Measurements on ZrO2 (monoclinic, P21/c) find a formation enthalpy of -1080 kJ/mol (298 K). At the RPA@r2SCAN level, anatase-type zirconium dioxide (space group I41/amd) shows a formation energy per atom of -3.62 eV/atom.